DFT results

HSE06+D3 predicts that monoclinic Cs3LiAgCuTeS2 (P2_1/m) has a net moment of 0.00 μB per atom. hybrid DFT (HSE06) predicts that monoclinic Cu2HgIn2S5 (Cm) has a net moment of 0.00 μB per atom. DFT (r2SCAN) predicts that LaFe3 (Cmcm) has a net moment of 0.00 μB per atom. r²SCAN+U predicts that AlIrV2O8 (Cmm2) has a net moment of 0.00 μB per atom.